First-principles data

Q: What does PBEsol on rescaled r2SCAN geometries give for a free-standing 0.76 nm diameter [001] nanowire of Ni2Si [Pnma] (30 atoms per repeat, as Ni20Si10, 300 K, current along the wire) (remark: not checked against measurements)?
A: The Sharvin conductance is 2.44 G₀, the conductance per unit cross-section in the ballistic limit is 0.416 ×10¹⁵ S/m², the ratio of ballistic conductance per cross-sectional area to that of the bulk is 0.679, the fraction of bulk conductivity at the same constant scattering time is 0.270 and the ratio of majority-spin to total ballistic conductance is 57 %.

Q: What does r²SCAN give for a suspended 0.59 nm diameter [0001]-oriented nanowire of Ni2Al3 [P-3m1, no. 164] (10 atoms per repeat, as Al6Ni4, 300 K, current along the wire) (remark: not checked against measurements)?
A: The G_ball (ΔE_F = -0.2 eV) is 3.34 G₀, the G_ball (ΔE_F = -0.1 eV) is 2.93 G₀, the G_ball (ΔE_F = +0.1 eV) is 0.925 G₀ and the G_ball (ΔE_F = +0.2 eV) is 1.24 G₀.

Q: What does PBEsol on rescaled r2SCAN geometries give for a suspended 0.76 nm diameter [100]-oriented nanowire of tantalum(IV) carbide [Fm-3m, no. 225] (18 atoms per repeat, as Ta9C9, 300 K, current along the wire) (remark: not checked against measurements)?
A: The G_ball (ΔE_F = -0.2 eV) is 5.39 G₀, the G_ball (ΔE_F = -0.1 eV) is 5.82 G₀, the G_ball (ΔE_F = +0.1 eV) is 5.00 G₀ and the G_ball (ΔE_F = +0.2 eV) is 5.03 G₀.

Q: What does PBEsol on rescaled r2SCAN geometries give for a suspended 1.15 nm diameter [100]-oriented nanowire of osmium monosilicide [Pm-3m, no. 221] (24 atoms per repeat, as Os12Si12, 300 K, current along the wire) (remark: not checked against measurements; run without spin, though it may be magnetic)?
A: The G_ball (ΔE_F = -0.2 eV) is 10.0 G₀, the G_ball (ΔE_F = -0.1 eV) is 10.2 G₀, the G_ball (ΔE_F = +0.1 eV) is 11.7 G₀ and the G_ball (ΔE_F = +0.2 eV) is 11.3 G₀.

Task: estimate the RPBE on rescaled r2SCAN geometries result for a suspended 0.43 nm diameter [110]-oriented nanowire of hafnium(III) nitride [Fm-3m, no. 225] (4 atoms per repeat, as Hf2N2, 300 K, current along the wire) (remark: not checked against measurements).
Answer: G_ball (ΔE_F = -0.2 eV) 1.15 G₀, G_ball (ΔE_F = -0.1 eV) 0.0398 G₀, G_ball (ΔE_F = +0.1 eV) 0.0413 G₀ and G_ball (ΔE_F = +0.2 eV) 0.674 G₀

Task: estimate the r²SCAN result for a suspended 0.81 nm diameter [0001]-oriented nanowire of Pt2Al3 [P-3m1, no. 164] (17 atoms per repeat, as Al10Pt7, 300 K, current along the wire) (remark: not checked against measurements).
Answer: G_ball (ΔE_F = -0.2 eV) 3.95 G₀, G_ball (ΔE_F = -0.1 eV) 3.09 G₀, G_ball (ΔE_F = +0.1 eV) 5.96 G₀ and G_ball (ΔE_F = +0.2 eV) 6.33 G₀

Q: What does PBEsol on rescaled r2SCAN geometries give for a free-standing 0.64 nm diameter [001] nanowire of Cu3Al [Pmmn] (with the a axis shorter than b, 12 atoms per repeat, as Al3Cu9, 300 K, current along the wire) (remark: not checked against measurements; partly reconstructed from the ideal cut)?
A: The G_ball (ΔE_F = -0.2 eV) is 3.06 G₀, the G_ball (ΔE_F = -0.1 eV) is 3.58 G₀, the G_ball (ΔE_F = +0.1 eV) is 2.89 G₀ and the G_ball (ΔE_F = +0.2 eV) is 3.57 G₀.

Q: What does PBEsol on rescaled r2SCAN geometries give for a suspended 1.2 nm diameter [2-1-10]-oriented nanowire of Pd2Al3 [P-3m1, no. 164] (30 atoms per repeat, as Al18Pd12, 300 K, current along the wire) (remark: not checked against measurements)?
A: The Sharvin conductance is 6.43 G₀, the conductance per unit cross-section in the ballistic limit is 0.443 ×10¹⁵ S/m², the ratio of ballistic conductance per cross-sectional area to that of the bulk is 0.794 and the fraction of bulk conductivity at the same constant scattering time is 0.490.

Q: What does r²SCAN give for a suspended 0.78 nm diameter [001]-oriented nanowire of titanium disilicide [Cmcm, no. 63] (12 atoms per repeat, as Ti4Si8, 300 K, current along the wire) (remark: not checked against measurements; magnetic here, unlike the bulk, perhaps spuriously)?
A: The G_ball (ΔE_F = -0.2 eV) is 3.23 G₀, the G_ball (ΔE_F = -0.1 eV) is 3.07 G₀, the G_ball (ΔE_F = +0.1 eV) is 2.07 G₀ and the G_ball (ΔE_F = +0.2 eV) is 1.68 G₀.